Computed values

| formula | system | method | remark | result |
|---|---|---|---|---|
| a-SiBCN (8 at.% H, Si$_{28}$B$_{24}$N$_{54}$C$_8$H$_{10}$ supercell) | one NH3 molecule, bottleneck site of one cell, centred 1.65 Å from the nearest atom of the original gas-free glass, encircled by 4 Si, 5 B and 9 N ring atoms, nearest contact nitrogen to hydrogen at 1.84 Å | r2SCAN+rVV10 | not checked against measurements; the glass is a bond-switching model; for the intact gas, which may also react with the glass; a lower path may be missing | barrier to permeation (highest point of the easiest path through the glass, relative to the free gas) 0.14 eV; barrier to diffusion (highest point of the easiest path through the glass, relative to the lowest site) 1.54 eV; zero-point correction to the barrier to permeation 0.10 eV |
| hydrogenated amorphous silicon carbonitride (SiCN:H) with 21% H (modelled as Si46N32C26H28) | one CO2 molecule, at one cell's bottleneck, in a ring of 10 Si, 6 C and 4 N atoms, centred 1.66 Å from the nearest atom of the undisturbed glass, closest contact O to H 2.18 Å | r2SCAN on r2SCAN+rVV10 geometries | not checked against measurements; the glass is a bond-switching model; for the intact gas, which may also react with the glass | barrier to permeation (highest point of the easiest path through the glass, relative to the free gas) 0.76 eV; barrier to diffusion (highest point of the easiest path through the glass, relative to the lowest site) 0.85 eV |
| amorphous Si3N4 | one He atom, at one cell's bottleneck, in a ring of 5 Si and 5 N atoms, centred 1.91 Å from the nearest atom of the undisturbed glass, closest contact He to N 2.10 Å | rev-vdW-DF2 on r2SCAN+rVV10 geometries | not checked against measurements; a learned potential made the glass | barrier to permeation (highest point of the easiest path through the glass, relative to the free gas) 1.52 eV; barrier to diffusion (highest point of the easiest path through the glass, relative to the lowest site) 1.43 eV |
| glassy SiO$_2$ | one Kr atom, at the bottleneck of one simulation cell, within a ring of 9 Si and 9 O, centered 2.58 Å from the nearest atom of the unperturbed glass, shortest contact Kr···O 2.84 Å | r2SCAN on r2SCAN+rVV10 geometries | not checked against measurements; a learned potential made the glass | barrier to permeation (highest point of the easiest path through the glass, relative to the free gas) 0.58 eV; barrier to diffusion (highest point of the easiest path through the glass, relative to the lowest site) 0.68 eV |
| organosilicate glass (SiCOH) with CH3/Si = 1/3 (Si$_{30}$C$_{10}$O$_{55}$H$_{30}$ model) | one Ne atom, at the bottleneck found in one amorphous cell, encircled by 13 Si and 13 O atoms, centered 1.55 Å from the closest unperturbed network atom, Ne and H making the closest contact at 2.25 Å | rev-vdW-DF2 on r2SCAN+rVV10 geometries | not checked against measurements; the glass is a bond-switching model | barrier to permeation (highest point of the easiest path through the glass, relative to the free gas) 0.26 eV; barrier to diffusion (highest point of the easiest path through the glass, relative to the lowest site) 0.35 eV |
| organosilicate glass (SiCOH) with CH3/Si = 1 (Si$_{22}$C$_{22}$O$_{33}$H$_{66}$ model) | one N2 molecule, bottleneck geometry for a single cell: centre to nearest atom of the empty glass 1.94 Å, shortest guest–glass separation N···H 2.44 Å | r2SCAN+rVV10 | not checked against measurements; the glass is a bond-switching model; what the saddle joins is unconfirmed; a lower path may be missing; the top is approximate, as no saddle converged | barrier to permeation (highest point of the easiest path through the glass, relative to the free gas) 0.20 eV; barrier to diffusion (highest point of the easiest path through the glass, relative to the lowest site) 0.42 eV; zero-point correction to the barrier to permeation 0.03 eV |
| methyl-terminated OSG (SiCOH) with Me/Si ≈ 0.67 (Si$_{27}$C$_{18}$O$_{45}$H$_{54}$ cell) | one CH4 molecule, single-cell bottleneck, center-to-nearest-atom distance 2.17 Å in the pristine glass, closest gas–glass approach 2.23 Å between H and H | rev-vdW-DF2 on r2SCAN+rVV10 geometries | not checked against measurements; the glass is a bond-switching model | barrier to permeation (highest point of the easiest path through the glass, relative to the free gas) 0.19 eV; barrier to diffusion (highest point of the easiest path through the glass, relative to the lowest site) 0.44 eV |
| carbon-bridged OSG (SiCOH) with bridging CH$_2$:O = 1:3 (model Si$_{32}$C$_{16}$O$_{48}$H$_{32}$) | one H2 molecule, bottleneck of one supercell, Si9C3O6 ring, centered 1.06 Å from the nearest atom of the pristine host, shortest guest–host distance 1.94 Å for H···H | r2SCAN on r2SCAN+rVV10 geometries | not checked against measurements; the glass is a bond-switching model | barrier to permeation (highest point of the easiest path through the glass, relative to the free gas) 0.55 eV; barrier to diffusion (highest point of the easiest path through the glass, relative to the lowest site) 0.58 eV |
| glassy Si$_4$O$_5$N$_2$ | one NH3 molecule, at one cell's bottleneck, in a ring of 7 Si, 2 N and 5 O atoms, centred 1.79 Å from the nearest atom of the undisturbed glass, closest contact N to Si 1.80 Å | r2SCAN+rVV10 | not checked against measurements; a learned potential made the glass; bonds of the glass change | barrier to permeation (highest point of the easiest path through the glass, relative to the free gas) 1.00 eV; barrier to diffusion (highest point of the easiest path through the glass, relative to the lowest site) 2.09 eV; zero-point correction to the barrier to permeation 0.20 eV |
| amorphous silicon nitride with 20 at.% incorporated H (SiN:H, simulated as Si$_{44}$N$_{62}$H$_{26}$) | one H2O molecule | rev-vdW-DF2 on r2SCAN+rVV10 geometries | not checked against measurements; the glass is a bond-switching model; for the intact gas, which may also react with the glass; may be too low, as a cell with no path isn't counted; in some cells the gas reacts beyond the saddle | barrier to permeation (highest point of the easiest path through the glass, relative to the free gas, median over 4 cells) 1.38 eV; barrier to diffusion (highest point of the easiest path through the glass, relative to the lowest site, median over 4 cells) 2.02 eV |
| amorphous SiCN:H with a hydrogen content of 39 at.% (simulation cell Si$_{36}$N$_{22}$C$_{28}$H$_{54}$) | one Ne atom, one cell's bottleneck, ring composition 12 Si, 5 C, 7 N, center 1.75 Å from the nearest unperturbed host atom, shortest guest–host distance 2.01 Å (Ne–H) | rev-vdW-DF2 on r2SCAN+rVV10 geometries | not checked against measurements; the glass is a bond-switching model | barrier to permeation (highest point of the easiest path through the glass, relative to the free gas) 0.82 eV; barrier to diffusion (highest point of the easiest path through the glass, relative to the lowest site) 0.93 eV |
| amorphous SiOCN with 11% H (modelled as Si40O40N18C10H14) | one HCl molecule | r2SCAN+rVV10 | not checked against measurements; the glass is a bond-switching model; for the intact gas, which may also react with the glass | barrier to permeation (highest point of the easiest path through the glass, relative to the free gas, median over 5 cells) 1.06 eV; barrier to permeation with zero-point energy (highest point of the easiest path through the glass, relative to the free gas, median over 5 cells) 1.14 eV; barrier to diffusion (highest point of the easiest path through the glass, relative to the lowest site, median over 5 cells) 1.62 eV; barrier to diffusion with zero-point energy (highest point of the easiest path through the glass, relative to the lowest site, median over 5 cells) 1.65 eV |
| glassy HfSiO$_4$ | one H2 molecule, at the bottleneck of one simulation cell, within a ring of 3 Hf, 4 Si and 7 O, centered 1.95 Å from the nearest atom of the unperturbed glass, shortest contact H···O 2.09 Å | rev-vdW-DF2 on r2SCAN+rVV10 geometries | not checked against measurements; a learned potential made the glass | barrier to permeation (highest point of the easiest path through the glass, relative to the free gas) 0.84 eV; barrier to diffusion (highest point of the easiest path through the glass, relative to the lowest site) 1.04 eV |
| FSG (SiOF) with 7 at.% F (modeled as Si$_{36}$F$_8$O$_{68}$) | one N2 molecule | rev-vdW-DF2 on r2SCAN+rVV10 geometries | not checked against measurements; the glass is a bond-switching model | barrier to permeation (highest point of the easiest path through the glass, relative to the free gas, median over 5 cells) 0.62 eV; barrier to diffusion (highest point of the easiest path through the glass, relative to the lowest site, median over 5 cells) 0.85 eV |
| amorphous SiOC (9 at.% C, no H, modeled as Si$_{42}$C$_{10}$O$_{64}$) | one CH4 molecule, at the bottleneck of one simulation cell, within a ring of 12 Si, 1 C and 11 O, centered 2.7 Å from the nearest atom of the unperturbed glass, shortest contact H···O 2.16 Å | r2SCAN+rVV10 | not checked against measurements; the glass is a bond-switching model | barrier to permeation (highest point of the easiest path through the glass, relative to the free gas) 0.00 eV; barrier to diffusion (highest point of the easiest path through the glass, relative to the lowest site) 0.33 eV; zero-point correction to the barrier to permeation 0.07 eV |
| glassy Al$_2$SiO$_5$ | one triplet O2 molecule, bottleneck of one simulation box, ring composition Al3Si3O6, nearest atom of the unperturbed glass 1.58 Å from the center, minimum guest–host separation r(O···O) = 2.38 Å | r2SCAN on r2SCAN+rVV10 geometries | not checked against measurements; a learned potential made the glass; bonds of the glass change; the search can miss sites where the gas takes an electron or reacts | barrier to permeation (highest point of the easiest path through the glass, relative to the free gas) 2.06 eV; barrier to diffusion (highest point of the easiest path through the glass, relative to the lowest site) 2.12 eV |
| hydrogenated a-Si containing 10 atomic percent hydrogen (represented by H$_{12}$Si$_{108}$) | one H2 molecule, bottleneck geometry for a single cell: centre to nearest atom of the empty glass 2.23 Å, shortest guest–glass separation H···Si 2.25 Å | rev-vdW-DF2 on r2SCAN+rVV10 geometries | not checked against measurements; a learned potential made the glass; for the intact gas, which may also react with the glass; the gas only turns or shifts at the saddle; the barrier is only a lower bound for its path | barrier to permeation (highest point of the easiest path through the glass, relative to the free gas) 1.29 eV; barrier to diffusion (highest point of the easiest path through the glass, relative to the lowest site) 1.14 eV |
| amorphous hydrogenated carbon (a-C:H) containing 36 at.% hydrogen (C$_{96}$H$_{54}$ model) | one CO2 molecule, bottleneck geometry for a single cell: centre to nearest atom of the empty glass 1.74 Å, shortest guest–glass separation C···H 1.78 Å | rev-vdW-DF2 on r2SCAN+rVV10 geometries | not checked against measurements; the glass is a bond-switching model; for the intact gas, which may also react with the glass | barrier to permeation (highest point of the easiest path through the glass, relative to the free gas) 2.29 eV; barrier to diffusion (highest point of the easiest path through the glass, relative to the lowest site) 2.66 eV |
| BPSG (Si$_{28}$B$_6$P$_4$O$_{75}$ model, Si:B:P = 14:3:2) | one H2O molecule, at the bottleneck of one simulation cell, in a ring of 7 Si, 1 B, 3 P and 11 O atoms, centered 2.12 Å from the nearest atom of the unperturbed glass, shortest contact H–O 1.80 Å | r2SCAN on r2SCAN+rVV10 geometries | not checked against measurements; the glass is a bond-switching model | barrier to permeation (highest point of the easiest path through the glass, relative to the free gas) 0.05 eV; barrier to diffusion (highest point of the easiest path through the glass, relative to the lowest site) 0.89 eV |
| borosilicate glass with a 4:15 molar ratio of boron to silicon (model composition Si$_{30}$B$_8$O$_{72}$) | one Ar atom, at the bottleneck of one simulation cell, within a ring of 8 Si and 8 O, centered 2.04 Å from the nearest atom of the unperturbed glass, shortest contact Ar···O 2.73 Å | r2SCAN on r2SCAN+rVV10 geometries | not checked against measurements; the glass is a bond-switching model | barrier to permeation (highest point of the easiest path through the glass, relative to the free gas) 1.11 eV; barrier to diffusion (highest point of the easiest path through the glass, relative to the lowest site) 1.19 eV |
| P-doped amorphous SiO2 (PSG) with eight Si atoms for every P atom (simulation cell Si$_{32}$P$_4$O$_{74}$) | one CO2 molecule, at the bottleneck of one simulation cell, within a ring of 7 Si, 1 P and 8 O, centered 2.04 Å from the nearest atom of the unperturbed glass, shortest contact C···O 2.48 Å | rev-vdW-DF2 on r2SCAN+rVV10 geometries | not checked against measurements; the glass is a bond-switching model | barrier to permeation (highest point of the easiest path through the glass, relative to the free gas) 1.12 eV; barrier to diffusion (highest point of the easiest path through the glass, relative to the lowest site) 1.48 eV |
| a-SiC:H (42 at.% H, Si$_{40}$C$_{44}$H$_{60}$) | one CH4 molecule, single-cell bottleneck, center-to-nearest-atom distance 1.55 Å in the pristine glass, closest gas–glass approach 1.59 Å between H and H | r2SCAN+rVV10 | not checked against measurements; the glass is a bond-switching model | barrier to permeation (highest point of the easiest path through the glass, relative to the free gas) 1.62 eV; barrier to diffusion (highest point of the easiest path through the glass, relative to the lowest site) 1.54 eV; zero-point correction to the barrier to permeation 0.13 eV |